Calculated properties

| compound | space group | case | theory | result |
|---|---|---|---|---|
| FeCo2PtAl8 | P4/mmm, No. 123 | at a pressure of 4 GPa | SCAN | density of states within about 0.4 eV of the Fermi level 0.538 states/eV per atom |
| wurtzite GaP | P63mc, No. 186 | - | r2SCAN | elastic constant C33 184.9 GPa; elastic constant C44 47.62 GPa |